{"formula": "SrY3In2", "sg": "Pmc21", "case": "(110) surface, 4.7 Å film", "xc": "GGA-PBEsol", "DOS within ~0.2 eV of E_F [states/eV per atom]": 1.236}
{"formula": "rocksalt CrN(001)", "sg": "Fm-3m", "case": "4.1 Å film", "xc": "GGA-PBEsol", "remark": "not the ground state; doubtful", "DOS within ~0.2 eV of E_F [states/eV per atom]": 1.145, "largest single-site spin moment (m_max) [μ_B]": 1.302}
{"formula": "monoclinic TiVS3(010)", "sg": "P21/m", "case": "9.7 Å film", "xc": "GGA-PBEsol", "DOS within ~0.2 eV of E_F [states/eV per atom]": 0.622}
{"formula": "hexagonal La6AlTe2(10-10)", "sg": "P-62m", "case": "7.5 Å film", "xc": "HSE", "DOS within ~0.2 eV of E_F [states/eV per atom]": 1.135}